Computed values

Task: estimate the r2SCAN on r2SCAN+rVV10 geometries result for a surface Ti atom (bonded to H and 7 Si, and to C and Al of the adsorbate; 0.1 Å above the adsorbate-free surface's top heavy atom) beside intact adsorbed AlMe2Cl on clean (001) face of TiSi2 in the C54 structure (surface coverage 0.64 nm⁻²) (remark: the thin slab distorts; the surface is metastable, as it has a lower form; at best metastable, as a reacted form is lower).
Answer: Bader charge of Ti (ground state) 1.31 e and Bader charge of Ti (with the core hole, counting its charge) 0.91 e

Q: What does r²SCAN give for a Ti atom (bonded to 1 O at 1.95 Å and 5 N at 2.01 to 2.33 Å; 2.4 Å from the defect's centre; in the electrode's outer plane) at an O vacancy (2.1 Å into the monoclinic HfO2(010) from the electrode's outer plane) in a stack of monoclinic HfO2(010) between TiN(001) electrodes with 7.5 more O per nm² (remark: one small model of the interface; includes a wider rearrangement of the stack)?
A: The Bader charge of Ti (ground state) is 2.06 e.

Task: estimate the r²SCAN result for Ti migration by the vacancy mechanism in W2C (P-31m) (on W's site, paired with a vacancy of W).
Answer: Bader charge of Ti (at the transition state) 1.43 e, magnetic moment of Ti (at the transition state) 0.0 μB, relaxation volume (at the transition state) -3.8 Å³, shortest Ti-C distance (at the transition state) 2.07 Å and shortest Ti-W distance (at the transition state) 2.59 Å

Q: What does r²SCAN give for a Ti atom (bonded to 6 N at 2.11 to 2.14 Å; 4.3 Å into the electrode from the electrode's outer plane) in a stack of amorphous Ta2O5 between TiN(001) electrodes with 5.2 more O per nm² (remark: one small model of the interface)?
A: The Bader charge of Ti (ground state) is 1.82 e.

Task: estimate the r2SCAN+rVV10 result for single Ti atom on free-standing monolayer 1H-MoS2 with a single Mo vacancy (at its landing site).
Answer: Bader charge of Ti 1.69 e, Hirshfeld moment of Ti 0.00 μB, net spin moment 0 μB, shortest Ti-S distance 2.41 Å and shortest Ti-Mo distance 3.19 Å

Q: What does r2SCAN on r2SCAN+rVV10 geometries give for a surface Ti atom (bonded to 5 N, and to Cl of the adsorbate; level with the adsorbate-free surface's top heavy atom; one of 4 alike) beside intact adsorbed TiCl4 on bare TiN (100) substrate (surface coverage 0.86 nm⁻²)?
A: The Bader charge of Ti (ground state) is 1.82 e and the Bader charge of Ti (with the core hole, counting its charge) is 1.45 e.

Task: estimate the r2SCAN on r2SCAN+rVV10 geometries result for a Ti atom (bonded to 4 N, and to Al of the surface) of intact adsorbed Ti(NMe2)4 on bare RuAl(110) (coverage 1.00 per nm²).
Answer: Bader charge of Ti (ground state) 1.93 e, Bader charge of Ti (with the core hole, counting its charge) 1.57 e and adsorbate's gain of Bader electrons with the core hole (which overstates the charge transfer) 1.01

Q: What does r²SCAN give for a Ti atom (bonded to 1 O at 1.90 Å and 6 N at 2.10 to 2.35 Å; bonded to the added O; 4.3 Å into the electrode from the electrode's outer plane) at interstitial O (3.2 Å into the electrode from the electrode's outer plane) in a stack of amorphous Al2O3 between TiN(001) electrodes with 5.2 more O per nm² (remark: one small model of the interface; the stack has a lower, rebuilt form)?
A: The Bader charge of Ti (ground state) is 1.87 e.

Task: estimate the r²SCAN result for the complex formed by F on the O site and Al on the Ti site in anatase (TiO2) (in the q = 0 charge state).
Answer: Bader charge of Ti (mean over 2 atoms 3.2 Å from the defect's centre) 2.33 e, Bader charge of O (one atom 3.4 Å from the defect's centre) -1.17 e, Bader charge of O (mean over 2 atoms 3.5 Å from the defect's centre) -1.17 e, Bader charge of Ti (one atom 3.5 Å from the defect's centre) 2.33 e, Bader charge of O (one atom 3.6 Å from the defect's centre) -1.17 e and Bader charge of O (one atom 4.4 Å from the defect's centre) -1.15 e

Task: estimate the r2SCAN on r2SCAN+rVV10 geometries result for a Ti atom (in C6H18N3Ti; bonded to 3 N, and to 3 Cu of the surface) of the adsorbed product of the step Ti(NMe2)4 → Ti(NMe2)3* + NMe2* on bare Cu(111) (coverage 1.14 per nm²) (remark: the product may have lower forms).
Answer: Bader charge of Ti (ground state) 1.88 e, Bader charge of Ti (with the core hole, counting its charge) 1.50 e and adsorbate's gain of Bader electrons with the core hole (which overstates the charge transfer) 1.05

Q: What does r2SCAN on r2SCAN+rVV10 geometries give for a Ti atom (bonded to 4 Cl, and to 3 O of the surface) of intact adsorbed TiCl4 on hydroxylated α-Al2O3(0001) (15.3 bridging OH/nm²) (surface coverage 0.73 nm⁻²)?
A: The Bader charge of Ti (ground state) is 2.14 e.

Task: estimate the r²SCAN result for a Ti atom (bonded to 1 O at 1.78 Å and 5 N at 2.08 to 2.38 Å; bonded to the added O; 0.3 Å outside the electrode's outer plane) at interstitial O (2.0 Å into the amorphous SiO2 from the electrode's outer plane) in a stack of TiN(001)/a-SiO2/TiN(001) MIM structure with 1.7 added oxygen atoms per nm² (remark: one small model of the interface).
Answer: Bader charge of Ti (ground state) 2.06 e